DFT results

rev-vdW-DF2//r2SCAN+rVV10 predicts that the removal of one surface atom as Mo(g) on initially clean Mo(100) after adsorption of 2.5 N atoms per nm² (0.79 nm² cell) (remark: not checked against measurements; an upper bound; r2SCAN+rVV10's magnetism here may be an artefact) has a minimum removal energy over the sites sampled, any ligands coming from the surface of 7.34 eV.

RPBE//rev-vdW-DF2 gives the reaction Ir(Me-amd)(CO)2(g) → Ir(s) + CH3NC(CH3)NCH2(g) + 2 CO(g) + 1/2 H2(g) (Me-amd: N,N'-dimethylacetamidinate) (remark: this method missed its lab check, putting depositions too far uphill) an electronic energy change of the reaction, ΔE of 2.53 eV, a free energy of reaction, ΔG_r, at 200 °C and a partial pressure of 1 bar for each gas of 0.61 eV, a free energy of reaction, ΔG_r, at 300 °C and a partial pressure of 1 bar for each gas of 0.27 eV and a free energy of reaction, ΔG_r, at 400 °C and a partial pressure of 1 bar for each gas of -0.07 eV.

r2SCAN+rVV10 gives an Al adatom on Al(111) (unreacted with the surface) (remark: this method missed its lab check) an energy released on adsorbing a free atom from vacuum (positive if exothermic) of 2.87 eV.

rev-vdW-DF2 gives atomic C adsorbed on Ni-terminated δ-Ni2Si(100) (axes b < a < c) (remark: this method missed its lab check) a formation energy relative to CH4(g) and H2(g) of 2.48 eV.

RPBE//r2SCAN+rVV10 gives the reaction Zr(NMe2)* + F* + Ga(NMe2)3(g) → Zr(NMe2)2* + GaF(NMe2)2(g) at a top Zr atom (originally bonded to 6 F) on ZrF4 (β polymorph), (100) surface (1.54 nm² cell) (remark: not checked against measurements; a state may be metastable) a ligand uptake energy (negative = exothermic) of 0.96 eV.

PBEsol ΔSCF on r2SCAN+rVV10 geometries predicts that an F atom (in F4HMoO; bonded to Mo, and to Hf of the surface; one of 2 alike) of the adsorbed product of the step O-MoF5* + H2O → O-MoF4(OH)* + HF (earlier: MoF6 binds at O-H and loses F as HF) on hydroxylated monoclinic HfO2(-111), with 2.3 terminal OH and 2.3 bridging OH per nm² (coverage 0.76 per nm²) (remark: not checked against measurements; the product may have lower forms) has a F 1s core-level shift (CLS) from the line of F bound to Mo in gas-phase MoF6 of -2.99 eV.

B3LYP-D4/C-PCM predicts that the intermediate in the aqueous cleavage of the Si-O bond of Si(OPO(OH)2)(OSiH3)2-OSiH3 (a cluster model of SiO2) by F⁻ (3 further explicit waters, etchant at 1 mol/L, associative path; at this point: adduct) has a length of the Si–O bond to the leaving group of 1.677 Å, a Si–F bond distance (new bond) of 1.766 Å and a ∠(new ligand–central atom–leaving group) of 89 degrees.

r2SCAN + Boltzmann transport with a constant mean free path predicts that AlB2 in P6/mmm (r2SCAN structure) (remark: not checked against measurements) has an orbital MR (B ⊥ I, Bλ = 100 T nm, three-axis average) of 0.20 %, an orbital MR (B ⊥ I, Bλ = 1000 T nm, three-axis average) of 7.7 %, a longitudinal orbital magnetoresistance Δρ/ρ at Bℓ = 100 T nm, averaged over three axes of 0.050 % and a longitudinal orbital magnetoresistance Δρ/ρ at Bℓ = 1000 T nm, averaged over three axes of 2.5 %.